DFT results

1. Mo2SSe3, 2D slab, +2% in-plane uniaxial strain perpendicular to the shortest lattice vector, other dimensions fixed: GFN1-xTB (tight binding) elastic strain energy 3.058 meV/atom, uniaxial stress (tension positive) 1.486 N/m
2. BiCl6NaRb2 (P4/mmm), (001) in-plane biaxial strain of +2%: PBE elastic strain energy 4.109 meV/atom, mean in-plane normal stress in the tension-positive convention 1.003 GPa
3. beta-tridymite O2Si, [1-100]–[11-20] shear strain: +3%: PBEsol elastic strain energy 2.430 meV/atom, shear stress 1.516 GPa
4. Ge2Sb2Se2Te3 (Cm), +1.5% equibiaxial strain in (100), other strain components zero: SevenNet-l3i5 (machine-learned potential) elastic strain energy 3.239 meV/atom, mean in-plane normal stress in the tension-positive convention 1.108 GPa
5. AuTeI (P21/c), +3% biaxial strain in the (010) plane, other dimensions held: revPBE+D3(BJ) (remark: doubtful: it includes the strain energy of another functional's geometry) elastic strain energy 17.13 meV/atom
6. FeMnNiPt (Pmmm), (010) in-plane biaxial strain of +0.8%: SevenNet-l3i5 (machine-learned potential) elastic strain energy 1.023 meV/atom, mean in-plane normal stress in the tension-positive convention 1.593 GPa
7. C, sheet, +2% uniaxial strain in its plane, at right angles to a shortest lattice vector: PBEsol elastic strain energy 9.906 meV/atom, uniaxial stress (tension positive) 6.675 N/m
8. Al2FeLa3O9 (P4/mmm), (110) in-plane biaxial strain of -1%: SevenNet-0 (machine-learned potential) elastic strain energy 2.548 meV/atom, mean in-plane normal stress in the tension-positive convention -3.596 GPa